{"compound": "PdRh2Ni2", "space_group": "Immm", "method": "r2SCAN+rVV10", "remark": "doubtful: it includes the strain energy of another functional's geometry", "ΔH_mix relative to Rh4Pd (Immm) and Ni4Pd (Immm) [meV atom⁻¹]": 12.76}
{"compound": "Pd2Rh7Ni", "space_group": "C2", "method": "HSEsol", "remark": "doubtful: the cells may be in different spin or electronic states, so their differences needn't come from the stated change", "ΔH_mix relative to Rh4Pd (Immm) and Ni4Pd (Immm) [meV atom⁻¹]": -27.93}